DFT results

## FeRhAl2 (#123)
MACE-MPA-0 (machine-learned potential) results
E_form: -0.73 eV per atom

## K2CdSnS4 (I-4), at 2 GPa
mBEEF results
V/N: 27.5 A^3/atom

## Y6Pd2LiZn3 (#107)
r2SCAN+SOC results
E_form: -0.51 eV per atom

## SrPb3O4 (#6)
rVV10 results
highest Gamma-point phonon wavenumber of the calculated cell: 347.9 cm-1

## Ni6Zn2N (Fm-3m)
rev-vdW-DF2 results
near-Fermi-level density of states (DOS, window half-width ≈ 0.2 eV): 0.672 states/eV per atom

## α-As2Te3 (C2/m), +1% biaxial strain in the (001) plane
r2SCAN+D3(BJ) results
strain-induced change in total energy: 1.045 meV per atom
⟨σ_∥⟩ (tension positive): 0.570 GPa

## CaCo2Ge2 (#139), at the lattice parameters of BaCo2Ge2
PBEsol+U results
near-Fermi-level density of states (DOS, window half-width ≈ 0.2 eV): 0.420 states/eV per atom

## LuWN3 (#11)
PET-MAD-S 1.6 (machine-learned potential) results
bulk modulus: 67 GPa

## HfPtCuZn (F-43m)
rSCAN results
near-Fermi-level density of states (DOS, window half-width ≈ 0.2 eV): 0.519 states/eV per atom
Fermi-surface average of v_F: 5.175 10⁵ m/s

## TaWMoP3 (Cm)
LDA results
near-Fermi-level density of states (DOS, window half-width ≈ 0.2 eV): 0.500 states/eV per atom

## ordered PbSnS1.5Te0.5 (#47)
r2SCAN results
V/N: 27.6 A^3/atom

## Ir3PtSn8 (#221)
r2SCAN results
lowest Γ-point phonon frequency excluding acoustic modes (imaginary reported as negative): 81.89 cm-1

## Cd5HgS4Te2 (P3m1)
PBEsol results
lowest Γ-point phonon frequency excluding acoustic modes (imaginary reported as negative): 18.87 cm-1

## titanium orthosilicate (#65), shear strain of +4.5% between the [010] and [001] directions
PET-MAD-S 1.6 (machine-learned potential) results
average lattice thermal conductivity at room temperature: 21.20 W/(m K)
isotropic average of the lattice thermal conductivity tensor at room temperature in the absence of isotopic disorder: 21.36 W/(m K)

## BaCaGa4O8 (Imm2), at 15 GPa
optB88-vdW results
calculated minimum direct band gap: 3.585 eV

## CaPdPtGa2 (#119)
PET-OMat-S (machine-learned potential) results
E_form: -0.76 eV per atom

## ordered Hg0.8Zn0.2Se0.4Te0.6 (#160), under biaxial strain of -1% in the (11-20) plane
GAM results
strain-induced change in total energy: 1.199 meV per atom
⟨σ_∥⟩ (tension positive): -0.506 GPa

## ordered Mg0.25Cd0.5Zn0.25S (#156)
PBEsol results
bulk modulus: 63 GPa

## Ag3PSe4 (P-43m)
BLYP results
near-Fermi-level density of states (DOS, window half-width ≈ 0.2 eV): 0.211 states/eV per atom

## YScIn2N4 (#166), 10 GPa
MACE-MPA-0 (machine-learned potential) results
V/N: 12.3 A^3/atom

## Ba4MgAl (#123)
HSE06 results
bulk modulus: 13 GPa

## CdZnGeO4 (Imma)
revM11 results
calculated minimum direct band gap: 7.995 eV

## Ti2NiPtGe2 (#115)
r2SCAN results
D_calc: 8.447 g/cm^3
avg. NN distance r_NN: 2.476 angstrom
average distance between Pt and its 8 nearest neighbours: 2.559 angstrom
average distance between Ni and its 8 nearest neighbours: 2.461 angstrom

## WNi2 (#71), +2% biaxial (001) strain at constant perpendicular cell length
OFR2 results
near-Fermi-level density of states (DOS, window half-width ≈ 0.2 eV): 0.625 states/eV per atom
Fermi-surface average of v_F: 4.101 10⁵ m/s